Computed values

trigonal RbMgSbI6 (space group P312) by GGA-PBEsol => lowest optical phonon at the zone centre (negative if imaginary) 21.21 cm⁻¹, mean electronic relative permittivity 4.373, long-wavelength refractive index (mean over directions) 2.091, birefringence (extraordinary less ordinary index) -0.319
hexagonal calcium gold boride CaAuB (space group P-6m2), lattice parameters set to CaIrB values by HSE => calculated band gap 0.0 eV
tetragonal magnesium tin sulfide Mg3SnS4 (space group P4/mmm), shear strain of +5.4% between the [100] and [001] directions by r²SCAN => density of states within about 0.2 eV of the Fermi level 0.018 states/eV per atom, energy relative to the unstrained cell 6.850 meV/atom, shear stress 2.067 GPa
rhombohedral lanthanum ferrite (space group R-3c), [0001] axis strained uniaxially by -3% by DFT-LDA => density of states within about 0.2 eV of the Fermi level 0.493 states/eV per atom, spin polarisation near the Fermi level -48.73 %, largest spin moment on one atom 3.427 μB; vs experiment: unstrained LaFeO3 (Pnma): ordered moment 4.6 μB (for Fe)
monoclinic LiAgAl2Te3Se (space group Cm) by GGA-PBEsol (remark: doubtful) => static dielectric constant 9
monoclinic lead metavanadate (space group C2/m) by GGA-PBEsol => volume 16 Å³ per atom
orthorhombic scandium zinc rhodium oxide ScZnRhO4 (space group Imma) by LDA+U => electron effective mass 0.59 electron masses
tetragonal Cd4SSe3 (space group P-4m2) by GGA-PBEsol => volume 27 Å³ per atom
NiIr3 (space group Pm-3m) by HSE (remark: doubtful) => formation energy 0.0 eV per atom
Ti3Ga2 (space group R-3m) by PBEsol+DMFT => largest lasting moment of a d shell in the paramagnet 0.322 μB, largest instantaneous moment of a d shell 1.667 μB, mass enhancement of the quasiparticles 1.307
tetragonal ScSbS (space group P4/nmm) by rSCAN => formation energy -1.4 eV per atom
tetragonal Mg5Se2Te3 (space group I-4m2), +1.6% uniaxial deformation along [001], cell otherwise fixed by SevenNet-0 (machine-learned potential) => energy relative to the unstrained cell 1.293 meV/atom, uniaxial stress, positive in tension 0.827 GPa
LaAuO (space group P4/nmm) by HISS => calculated band gap 0.4 eV
ZnAsP (space group I212121) by vdW-DF3-opt2 (remark: doubtful: it includes the strain energy of another functional's geometry) => formation energy -0.1 eV per atom
monoclinic Rb4AuHCl2 (space group P2/m) by MACE-MPA-0 (machine-learned potential) => formation energy -1.1 eV per atom
hexagonal barium disilicide (space group P6/mmm) by MN12-SX => calculated band gap 0.0 eV; vs experiment: BaSi2 (phase not stated): band gap 1.3 eV (indirect, approximate)
monoclinic stannane (space group C2/c), P = 3 GPa by r2SCAN+D3(BJ) (remark: without LO-TO splitting) => highest zone-center phonon 1977 cm⁻¹
FeB2 (space group Pnma), at 20 GPa by r²SCAN => lattice constant a 4.699 Å, lattice constant b 4.704 Å, lattice constant c 3.637 Å, density 6.399 g/cm³, mean distance to the nearest neighbour 1.802 Å, shortest distance from B to its first shell of neighbours 1.710 Å
Mo4Pt3Cu (space group Cmm2), on the lattice of Mo4Pt3Ag by OFR2 => density of states within about 0.2 eV of the Fermi level 0.683 states/eV per atom
rhombohedral CaSr4 intermetallic (space group R-3m), lattice parameters set to BaSr4 values by HSE => calculated band gap 0.0 eV
orthorhombic TaVGa2 intermetallic (space group Amm2), +0.8% (001) biaxial strain by r²SCAN => volume 15 Å³ per atom
tetragonal MgBeGe2As4 (space group I-4) by GGA-PBEsol => elastic Debye temperature 327.6 K
orthorhombic GaAlPSb (space group Pmm2) by GGA-PBEsol (remark: without LO-TO splitting) => highest zone-center phonon 395 cm⁻¹
trigonal HgB2C8N8 (space group P-3m1), (0001) in-plane biaxial strain of +3%, no out-of-plane cell relaxation by r2SCAN+D3(BJ) => energy relative to the unstrained cell 4.072 meV/atom, mean in-plane stress, positive in tension 1.278 GPa
BaScAgS2Te (space group Cmcm) by r²SCAN => density 4.967 g/cm³, mean distance to the nearest neighbour 2.688 Å, lattice constant a 4.070 Å, lattice constant b 14.70 Å, lattice constant c 10.77 Å, mean distance from Te to its 4 nearest neighbours 2.889 Å
tetragonal copper mercury titanium sulfide Cu2HgTiS4 (space group I-42m) by PET-OMat-S (machine-learned potential) => volume 21 Å³ per atom
rhombohedral LaPd2Ga intermetallic (space group R-3m) by r²SCAN => lattice constant a 4.409 Å, lattice constant c 14.78 Å, density 8.437 g/cm³, mean distance to the nearest neighbour 2.734 Å
TiGaSi (space group Cmcm), at 6 GPa by PET-OMat-S (machine-learned potential) => volume 14 Å³ per atom
YGaAlN3 (space group P63mc), on the lattice of ScGaAlN3 by r²SCAN => mean distance to the nearest neighbour 1.910 Å, mean distance from the Y site to its 4 nearest neighbours 2.126 Å
triclinic Rb2Sb2STe2Se (space group P1) by DFT-LDA (remark: doubtful) => hole mass (harmonic mean over directions) 0.718 m_e
tetragonal K2CdSiO4 (space group I-4) by DD-r2SCANH => calculated band gap 6.4 eV
trigonal Mg3ZnSi2O8 (space group P-3m1) by SCAN+rVV10 (remark: doubtful: it includes the strain energy of another functional's geometry) => formation energy -2.9 eV per atom